At the r2SCAN molecular dynamics level, the recoil ejection of Hf from the surface of HCl-dosed clean amorphous HfO2, 2.5 HCl/nm² (θ = 0° kick along the outward normal to Hf, anchored by 5 Hf-O and 2 Hf-Cl bonds, 1.56 Å below the highest atom, 1.19 nm² cell, 0 K) (remark: not checked against measurements; may be off, as the trajectory didn't conserve energy well; it passes close to another atom; a learned potential made the glass; from the kinematics of one elastic head-on hit from behind, so not a sputtering threshold) shows an incident He ion energy E_i at which T_max reaches the recoil threshold of 217 eV, an incident Ne ion energy E_i at which T_max reaches the recoil threshold of 51.1 eV, an incident Ar ion energy E_i at which T_max reaches the recoil threshold of 31.2 eV, an incident Kr ion energy E_i at which T_max reaches the recoil threshold of 21.4 eV, an incident Xe ion energy E_i at which T_max reaches the recoil threshold of 19.1 eV and a threshold electron energy for knock-on ejection of 835 keV. At the r2SCAN molecular dynamics level, the recoil ejection of Ga from the surface of (110) face of GaSb with no adsorbed species (Ga recoil perpendicular to and away from the surface, site 0.77 Å below the outermost atom, 3 Ga–Sb surface bonds, cell area 1.58 nm², 0 K) (remark: not checked against measurements; from the kinematics of one elastic head-on hit from behind, so not a sputtering threshold) shows an incident He ion energy E_i at which T_max reaches the recoil threshold of 25.5 eV, an incident Ne ion energy E_i at which T_max reaches the recoil threshold of 7.52 eV, an incident Ar ion energy E_i at which T_max reaches the recoil threshold of 5.65 eV, an incident Kr ion energy E_i at which T_max reaches the recoil threshold of 5.28 eV, an incident Xe ion energy E_i at which T_max reaches the recoil threshold of 5.78 eV and a threshold electron energy for knock-on ejection of 146 keV. At the r2SCAN molecular dynamics level, the recoil ejection of F from the surface of molybdenum (110) (clean starting surface, added fluorine coverage 1.2 nm⁻²) (0.84 nm² slab at 0 K, outermost F launched along the outward normal, 3 bonds to substrate Mo) (remark: this method missed its lab check on differences between elements' cohesive energies; the fragment may still share charge with the slab where its flight was stopped; from the kinematics of one elastic head-on hit from behind, so not a sputtering threshold) shows an incident He ion energy E_i at which T_max reaches the recoil threshold of 9.23 eV, an incident Ne ion energy E_i at which T_max reaches the recoil threshold of 5.31 eV, an incident Ar ion energy E_i at which T_max reaches the recoil threshold of 6.07 eV, an incident Kr ion energy E_i at which T_max reaches the recoil threshold of 8.80 eV, an incident Xe ion energy E_i at which T_max reaches the recoil threshold of 12.0 eV and a threshold electron energy for knock-on ejection of 44.0 keV. At the r2SCAN molecular dynamics level, the recoil ejection of I from the surface of Si(100)-(2×1):H surface (one H per dimer atom) after substitution of I for H at 5.1 sites/nm² (I recoil perpendicular to and away from the surface, outermost site, 1 I–Si surface bond, cell area 1.18 nm², 0 K) (remark: this method missed its lab check on differences between elements' cohesive energies; from the kinematics of one elastic head-on hit from behind, so not a sputtering threshold) shows an incident He ion energy E_i at which T_max reaches the recoil threshold of 33.7 eV, an incident Ne ion energy E_i at which T_max reaches the recoil threshold of 8.45 eV, an incident Ar ion energy E_i at which T_max reaches the recoil threshold of 5.49 eV, an incident Kr ion energy E_i at which T_max reaches the recoil threshold of 4.18 eV, an incident Xe ion energy E_i at which T_max reaches the recoil threshold of 4.00 eV and a threshold electron energy for knock-on ejection of 194 keV. According to r2SCAN molecular dynamics, the recoil ejection of F from the surface of aluminum (110) (clean starting surface, added fluorine coverage 26.7 nm⁻²) (0.90 nm² slab at 0 K, outermost F launched along the outward normal, 2 bonds to substrate Al) (remark: this method missed its lab check on differences between elements' cohesive energies; the fragment may still share charge with the slab where its flight was stopped; from the kinematics of one elastic head-on hit from behind, so not a sputtering threshold) has an incident He ion energy E_i at which T_max reaches the recoil threshold of 15.7 eV, an incident Ne ion energy E_i at which T_max reaches the recoil threshold of 9.03 eV, an incident Ar ion energy E_i at which T_max reaches the recoil threshold of 10.3 eV, an incident Kr ion energy E_i at which T_max reaches the recoil threshold of 15.0 eV, an incident Xe ion energy E_i at which T_max reaches the recoil threshold of 20.4 eV and a threshold electron energy for knock-on ejection of 72.9 keV. At the r2SCAN molecular dynamics level, the recoil ejection of Cl from the surface of HCl-modified Ge(100) (1.6 HCl nm⁻² added to the bare p(2×2) buckled-dimer surface) (Cl recoil perpendicular to and away from the surface, outermost site, 1 Cl–Ge surface bond, cell area 1.28 nm², 0 K) (remark: this method missed its lab check on differences between elements' cohesive energies; from the kinematics of one elastic head-on hit from behind, so not a sputtering threshold) shows an incident He ion energy E_i at which T_max reaches the recoil threshold of 10.8 eV, an incident Ne ion energy E_i at which T_max reaches the recoil threshold of 4.27 eV, an incident Ar ion energy E_i at which T_max reaches the recoil threshold of 3.96 eV, an incident Kr ion energy E_i at which T_max reaches the recoil threshold of 4.72 eV, an incident Xe ion energy E_i at which T_max reaches the recoil threshold of 5.89 eV and a threshold electron energy for knock-on ejection of 60.2 keV. According to r2SCAN molecular dynamics, the recoil ejection of O from the surface of ruthenium (0001) (clean starting surface, added oxygen coverage 1.3 nm⁻²) (0.76 nm² slab at 0 K, outermost O launched along the outward normal, 3 bonds to substrate Ru) (remark: this method missed its lab check on differences between elements' cohesive energies; from the kinematics of one elastic head-on hit from behind, so not a sputtering threshold) has an incident He ion energy E_i at which T_max reaches the recoil threshold of 9.94 eV, an incident Ne ion energy E_i at which T_max reaches the recoil threshold of 6.45 eV, an incident Ar ion energy E_i at which T_max reaches the recoil threshold of 7.79 eV, an incident Kr ion energy E_i at which T_max reaches the recoil threshold of 11.8 eV, an incident Xe ion energy E_i at which T_max reaches the recoil threshold of 16.4 eV and a threshold electron energy for knock-on ejection of 44.5 keV. At the r2SCAN molecular dynamics level, the recoil ejection of Cl from the surface of copper (110) (clean starting surface, added chlorine coverage 16.7 nm⁻²) (Cl recoil perpendicular to and away from the surface, site 2.61 Å below the outermost atom, 2 Cl–Cu surface bonds, cell area 0.72 nm², 0 K) (remark: this method missed its lab check on differences between elements' cohesive energies; the fragment may still share charge with the slab where its flight was stopped; it probably has to squeeze past another atom; from the kinematics of one elastic head-on hit from behind, so not a sputtering threshold) shows an incident He ion energy E_i at which T_max reaches the recoil threshold of 15.3 eV, an incident Ne ion energy E_i at which T_max reaches the recoil threshold of 6.03 eV, an incident Ar ion energy E_i at which T_max reaches the recoil threshold of 5.59 eV, an incident Kr ion energy E_i at which T_max reaches the recoil threshold of 6.67 eV, an incident Xe ion energy E_i at which T_max reaches the recoil threshold of 8.32 eV and a threshold electron energy for knock-on ejection of 83.3 keV. At the r2SCAN molecular dynamics level, the recoil ejection of N from the surface of bare tetragonal W2N(001), of the β-Mo2N type (1.46 nm² slab at 0 K, outermost N launched along the outward normal, 5 bonds to substrate W) (remark: not checked against measurements; from the kinematics of one elastic head-on hit from behind, so not a sputtering threshold) shows an incident He ion energy E_i at which T_max reaches the recoil threshold of 12.0 eV, an incident Ne ion energy E_i at which T_max reaches the recoil threshold of 8.58 eV, an incident Ar ion energy E_i at which T_max reaches the recoil threshold of 10.8 eV, an incident Kr ion energy E_i at which T_max reaches the recoil threshold of 16.9 eV, an incident Xe ion energy E_i at which T_max reaches the recoil threshold of 23.8 eV and a threshold electron energy for knock-on ejection of 50.5 keV. At the r2SCAN molecular dynamics level, the recoil ejection of O from the surface of tungsten (110) (clean starting surface, added oxygen coverage 21.2 nm⁻²) (O recoil perpendicular to and away from the surface, outermost site, 1 O–W surface bond, cell area 0.85 nm², 0 K) (remark: this method missed its lab check on differences between elements' cohesive energies; from the kinematics of one elastic head-on hit from behind, so not a sputtering threshold) shows an incident He ion energy E_i at which T_max reaches the recoil threshold of 14.0 eV, an incident Ne ion energy E_i at which T_max reaches the recoil threshold of 9.06 eV, an incident Ar ion energy E_i at which T_max reaches the recoil threshold of 10.9 eV, an incident Kr ion energy E_i at which T_max reaches the recoil threshold of 16.6 eV, an incident Xe ion energy E_i at which T_max reaches the recoil threshold of 23.1 eV and a threshold electron energy for knock-on ejection of 61.5 keV. According to r2SCAN molecular dynamics, the recoil ejection of H from the surface of OH/H-terminated AlN(10-10) surface, with one OH atop every topmost Al and one H atop every topmost N (H recoil perpendicular to and away from the surface, outermost site, 1 H–O surface bond, cell area 0.93 nm², 0 K) (remark: not checked against measurements; from the kinematics of one elastic head-on hit from behind, so not a sputtering threshold) has an incident He ion energy E_i at which T_max reaches the recoil threshold of 9.73 eV, an incident Ne ion energy E_i at which T_max reaches the recoil threshold of 34.5 eV, an incident Ar ion energy E_i at which T_max reaches the recoil threshold of 65.1 eV, an incident Kr ion energy E_i at which T_max reaches the recoil threshold of 133 eV, an incident Xe ion energy E_i at which T_max reaches the recoil threshold of 207 eV and a threshold electron energy for knock-on ejection of 2.87 keV. According to r2SCAN molecular dynamics, the recoil ejection of Cl from the surface of reconstructed amorphous SiO2 surface with free OH, with 0.7 HCl/nm² added (outward normal impulse on the chlorine atom, bound to 1 surface silicon atom and recessed 0.33 Å from the highest atom, 1.45 nm² simulation cell at 0 K) (remark: not checked against measurements; a learned potential made the glass; from the kinematics of one elastic head-on hit from behind, so not a sputtering threshold) has an incident He ion energy E_i at which T_max reaches the recoil threshold of 18.0 eV, an incident Ne ion energy E_i at which T_max reaches the recoil threshold of 7.11 eV, an incident Ar ion energy E_i at which T_max reaches the recoil threshold of 6.60 eV, an incident Kr ion energy E_i at which T_max reaches the recoil threshold of 7.87 eV, an incident Xe ion energy E_i at which T_max reaches the recoil threshold of 9.82 eV and a threshold electron energy for knock-on ejection of 97.0 keV. According to r2SCAN molecular dynamics, the recoil ejection of Ni from the surface of (100) face of NiO with no adsorbed species (Ni recoil perpendicular to and away from the surface, site 0.01 Å below the outermost atom, 5 Ni–O surface bonds, cell area 1.38 nm², 0 K) (remark: not checked against measurements; from the kinematics of one elastic head-on hit from behind, so not a sputtering threshold) has an incident He ion energy E_i at which T_max reaches the recoil threshold of 35.8 eV, an incident Ne ion energy E_i at which T_max reaches the recoil threshold of 11.2 eV, an incident Ar ion energy E_i at which T_max reaches the recoil threshold of 8.88 eV, an incident Kr ion energy E_i at which T_max reaches the recoil threshold of 8.83 eV, an incident Xe ion energy E_i at which T_max reaches the recoil threshold of 10.0 eV and a threshold electron energy for knock-on ejection of 193 keV.